DFT results

r2SCAN+rVV10 predicts that a bilayer of GaSe-type Ga2SSe (Se-Ga-Ga-S from the bottom) on GaSe in AbbA CaaC stacking (site order bottom to top, uppercase = anion, coherently strained layers) (remark: not checked against measurements) has a stacking energy relative to AbbA BccB of -0.27 meV per unit cell, a vertical distance between the nearest atomic planes of adjacent layers of 3.320 Å, an electrostatic potential difference (vacuum above minus vacuum below) of -204.4 mV, an ω_shear (rigid layers) of 13.3 cm^-1, a rigid-layer breathing mode frequency of 25.4 cm^-1 and a 2D electron density lost by the bottom layer to the top layer of -0.58 ×10¹² cm⁻².